First-principles data

- breathing pyrochlore CuGaCr4S8, neutral native Cu interstitial, 28-atom supercell, referenced to the pure elements: DFT-PBEsol (remark: not the ground state) formation energy 1.21 eV
- NiV2O6 (C2/c), neutral O interstitial, 36-atom cell, from the pure elements: r²SCAN+rVV10 (remark: doubtful: it includes the strain energy of another functional's geometry) formation energy 1.04 eV
- YScAsSe (R3m), neutral vacant Y site, 52-atom supercell, referenced to the pure elements: DFT-PBEsol formation energy 2.90 eV
- Pt2NiAl3 (R3m), neutral native Al interstitial, 24-atom supercell, referenced to the pure elements: DFT-r2SCAN (remark: doubtful: a reported test of magnetic order or of stability may not show what is said of it) formation energy -2.68 eV
- YPdAl5 (P4/mmm), neutral Pd-on-Al antisite (12-fold site), 28-atom supercell, referenced to the pure elements: MACE-MPA-0 (machine-learned potential) formation energy -0.81 eV
- Zr6MnSi2 (P31m), neutral native Mn interstitial, 27-atom supercell, referenced to the pure elements: DFT-PBEsol formation energy 1.68 eV
- BaMg6Zn4 (P-6m2), neutral native Mg interstitial, 33-atom supercell, referenced to the pure elements: SevenNet-0 (machine-learned potential) formation energy 1.34 eV
- RuRh7 (Fm-3m), neutral O interstitial, supercell size: 32 atoms, chemical potential limit: Rh-rich: DFT (LDA) (remark: doubtful: it includes the strain energy of another functional's geometry) formation energy -0.11 eV
- ScSbO4 (I4_1md), neutral vacant Sb site, 24-atom supercell, referenced to the pure elements: DFT-HSE06 (remark: doubtful: it includes the strain energy of another functional's geometry) formation energy 13.30 eV
- Ca2RhZn3 (R-3m), neutral vacant Rh site, 24-atom supercell, referenced to the pure elements: DFT (LDA) (remark: doubtful: it includes the strain energy of another functional's geometry) formation energy 1.99 eV
- Fr4IrO4 (C2/m), neutral vacant Fr site (4-fold site), 36-atom supercell, referenced to the pure elements: r²SCAN+D3(BJ) (remark: not the ground state; doubtful) formation energy 1.54 eV
- Bi5SbS3Te6, neutral Bi-on-S antisite (site 2 of 3) in a sheet, 30-atom cell, from the pure elements: PET-OMat-S+D3(BJ) (machine-learned potential) formation energy 1.20 eV
- Zr2Te (C2/m), neutral Zr-on-Te antisite (site 2 of 2), supercell size: 36 atoms, chemical potential limit: Zr-rich: DFT-HSE06 (remark: doubtful: it includes the strain energy of another functional's geometry) formation energy 1.81 eV
- In3GaTeS3 (Pm), neutral S-on-Te antisite, 32-atom supercell, referenced to the pure elements: DFT-PBEsol formation energy -0.73 eV
- WIr7 (Fm-3m), neutral vacant Ir site (next to 10 Ir and 2 W), supercell size: 32 atoms, chemical potential limit: Ir-rich: LAK (remark: doubtful: it includes the strain energy of another functional's geometry) formation energy 1.94 eV
- La2Pd3IrSn4 (P-4m2), neutral vacant Sn site (site 1 of 3), 30-atom supercell, referenced to the pure elements: DFT-PBEsol (remark: doubtful: the cell's symmetry or starting geometry may have kept it from a lower structure) formation energy 2.45 eV